First-principles data

With DFT (r2SCAN), we obtain for Sr7BaSi16 [Pm] a volume of 26.4 Å³ per atom.
Calculations on InTiHf3 [Imm2] with DFT (LDA) yield a volume of 19.8 Å³ per atom.
Calculations on Ni2LaCaSi4 [Amm2] (+3% (100) biaxial strain) with DFT (LDA) yield a density of states within about 0.2 eV of the Fermi level of 0.450 states/eV per atom.
Calculations on GaSnAgF6 [P312] (pressure: 5 GPa) with HSE06+BSE yield a binding energy of the lowest direct exciton of 1.428 eV and a refractive index at 589 nm with excitons of 1.869.
With DFT (r2SCAN), we obtain for AgRh2Y3 [P4/mmm] a resistivity at 300 K of 13.8 μΩ cm.
With r2SCAN+D3(BJ), we obtain for SnGaSe3 [P-31m] an energy of formation of -0.37 eV per atom.
Calculations on Be4SO3 [Amm2] (+2% biaxial strain in the (001) plane, other dimensions held) with DFT (PBEsol) (remark: without LO-TO splitting) yield a top optical phonon of 870 cm⁻¹.
With DFT (r2SCAN), we obtain for In3ScCd2O8 [R-3m] a volume of 13.7 Å³ per atom.
With DFT (r2SCAN), we obtain for NiCuBa2Ge6 [Amm2] a lowest optical phonon at the zone centre (negative if imaginary) of 80.25 cm⁻¹.
With DFT (r2SCAN), we obtain for CoMnZrGe [F-43m] (-1.5% (001) biaxial strain) a theoretical smallest direct gap of 0.437 eV.
Calculations on ZnGa2GeN4 [I-4] with DFT (r2SCAN) yield a volume of 11.3 Å³ per atom.
With DFT (LDA), we obtain for CdMg3B8 [P6/mmm] (remark: doubtful: it includes the strain energy of another functional's geometry) an energy of mixing from MgB2 and CdB2 in the P6/mmm structure of 1.189 meV/atom.
With DFT (r2SCAN), we obtain for Sn4CdTe5 [I4/m] a bulk modulus of 45 GPa.
With hybrid DFT (HSE06), we obtain for Ga2Pt2LuSr [P-3m1] a bulk modulus of 81 GPa.
With hybrid DFT (HSE06), we obtain for InKO2 [R-3m] (with the lattice vectors of KLuO2) a lowest optical phonon at the zone centre (negative if imaginary) of 97.79 cm⁻¹.
With r2SCAN+rVV10, we obtain for Ba4N2HI [R-3m] (+2.25% uniaxial strain along [0001]) a theoretical band gap of 1.40 eV.
Calculations on Ca2MgSe3 [Immm] with hybrid DFT (HSE06) yield a volume of 24.3 Å³ per atom.
With DFT (PBEsol), we obtain for AlW2Ti [Imm2] a volume of 15.6 Å³ per atom.
Calculations on SnSi9 [I-4] with GFN1-xTB (tight binding) yield a bulk modulus of 86 GPa.
With r2SCAN+SOC, we obtain for LiSi2As3 [Imm2] (with the lattice vectors of LiSi2P3) (remark: doubtful: the gap is so narrow that the bands may be crossed or inverted) a theoretical band gap of 0.13 eV.
With r2SCAN+rVV10, we obtain for SrCuAsF [P4/nmm] (+1.12% shear strain between [100] and [001]) a density of states within about 0.2 eV of the Fermi level of 0.352 states/eV per atom, an energy relative to the unstrained cell of 0.316 meV/atom and a shear stress of 0.507 GPa.
Calculations on ScYSe2 [R3m] with DFT (r2SCAN) yield a resistivity times mean free path, ρλ (along c) of 66.74 10⁻¹⁶ Ω m².
Calculations on AlTaB4 [P6/mmm] with HSE12s yield a theoretical band gap of 0.00 eV.
With HSEsol, we obtain for perovskite AlTi3C (uniaxial [110] strain of +1.5%) a theoretical band gap of 0.00 eV.
With DFT (LDA), we obtain for wurtzite-derived Mg2SbN3 [Cmc21] a volume of 13.1 Å³ per atom.
With PET-MAD-S 1.6 (machine-learned potential), we obtain for RbCs2AsF6 [Fm-3m] (uniaxial [110] strain of -0.8%) (remark: without LO-TO splitting) a top optical phonon of 460 cm⁻¹.
When ZnCu2GeS4 (I-42m) is measured, the band gap is 2.25 eV (stannite, 300 K, direct). Calculations on stannite ZnCu2GeS4 with HISS yield a theoretical band gap of 2.16 eV.
Calculations on Rb2FCl [R-3m] with DFT (PBEsol) yield an energy of formation of -2.30 eV per atom.
Calculations on Al2CoY [Cmcm] (+1.5% strain along [100], no Poisson relaxation) with DFT (PBEsol) (remark: without LO-TO splitting) yield a top optical phonon of 343 cm⁻¹.
Calculations on Rb4SeTe [R-3m] (-1.2% (11-20) biaxial strain) with hybrid DFT (HSE06) yield a theoretical band gap of 2.58 eV.
Calculations on Nb3Ta4 [I4/mmm] with DFT (r2SCAN) yield an elastic constant C33 of 265.3 GPa, an elastic constant C44 of 48.23 GPa, a Poisson's ratio (Hill average) of 0.378, a longitudinal speed of sound in a polycrystal of 4.430 km/s, a transverse speed of sound in a polycrystal of 1.962 km/s and an elastic Debye temperature of 251.4 K.
With hybrid DFT (HSE06), we obtain for TlBa2SbO6 [I4/m] (remark: doubtful: the cell is unstable against strain in DFT) a bulk modulus of 135 GPa.